Computed values

crystal & symmetry & theory & remark & energy of formation [eV per atom] \\
\hline
Hf2TiTe6 & C2/m & r2SCAN+rVV10 & doubtful: it includes the strain energy of another functional's geometry & -0.91 \\
CrAgKO$_{3}$ & Cmcm & PBE+U & - & -1.50 \\
HfCs$_{2}$F$_{4}$I$_{2}$ & I4/mmm & LDA & - & -2.96 \\
ZnNiCo$_{2}$Sc$_{4}$ & R$\bar{3}$m & HSE06 & - & -0.26 \\
Hf2TaNbS8 & P3m1 & vdW-DF2 & - & -1.45 \\
Ag$_{3}$CuLaSi$_{2}$ & Amm2 & vdW-DF-C09 & doubtful: it includes the strain energy of another functional's geometry & -0.31 \\
MoTa$_{3}$N$_{2}$ & P3m1 & PET-MAD-S 1.6 (machine-learned potential) & - & -0.74 \\
Bi$_{2}$Ti$_{3}$HfP$_{2}$ & P3m1 & LDA & - & -0.89 \\